When bismuth dissolved at low concentration in Zr5C4 (space group R-3m) is calculated with r2SCAN, the E_sol(Bi) is 3.09 eV, the enthalpy of solution of Bi at saturation is 4.10 eV and the ΔV per Bi atom is 20.6 Å³.